We ran r²SCAN on the P_S defect in Y₃CuSiS₇ (P6₃) and found that its room-temperature spectral width of the acceptor emission is 0.41 eV and its HR factor of the defect is 17.3.
When the Pd_Ag defect in LiAgCdSiS₄ (I4̄) is calculated with the study of a defect (r2SCAN+rVV10, along one configuration coordinate), the room-temperature spectral width of the acceptor emission is 0.40 eV and the HR factor of the defect is 17.3.
When the C_N defect in Ga₂AlN₃ (Cmc2₁) is calculated with the study of a defect (r2SCAN+rVV10, along one configuration coordinate), the room-temperature spectral width of the acceptor emission is 0.45 eV and the HR factor of the defect is 7.8.
When the Ni_Cu defect in Li₆Cu₄Zn₄BeSi₅S₂₀ (I4̄) is calculated with the study of a defect (r2SCAN, along one configuration coordinate), the room-temperature spectral width of the acceptor emission is 0.31 eV and the HR factor of the defect is 6.2.
We ran the study of a defect (r2SCAN+rVV10, along one configuration coordinate) on the P_S defect in LuSI (Pmmn) (remark: relaxed again to a c axis 11% shorter than its try's) and found that its room-temperature spectral width of the acceptor emission is 0.40 eV and its HR factor of the defect is 29.4.
When the Si_P defect in InAl₂AsP₂ (Cmc2₁) is calculated with the study of a defect (r2SCAN+rVV10, along one configuration coordinate), the room-temperature spectral width of the acceptor emission is 0.24 eV and the HR factor of the defect is 4.0.
When P on S's site in CdBe3S4 (I-42m) is calculated with the study of a defect (r2SCAN+rVV10, along one configuration coordinate), the room-temperature spectral width of the acceptor emission is 0.40 eV and the HR factor of the defect is 8.2.
We ran the study of a defect (r2SCAN, along one configuration coordinate) on the Mn_Fe defect in FeSi₁₅H₁₄ (P1) and found that its room-temperature spectral width of the acceptor emission is 0.41 eV and its HR factor of the defect is 7.4.
When the Ni_Cu defect in KCuHgHfO₄ (P2/m) is calculated with the study of a defect (r2SCAN, along one configuration coordinate), the room-temperature spectral width of the acceptor emission is 0.40 eV and the HR factor of the defect is 6.7.
When P on S's site in SrCuZnGaS4 (P31) is calculated with the study of a defect (r2SCAN, along one configuration coordinate), the room-temperature spectral width of the acceptor emission is 0.29 eV and the HR factor of the defect is 8.7.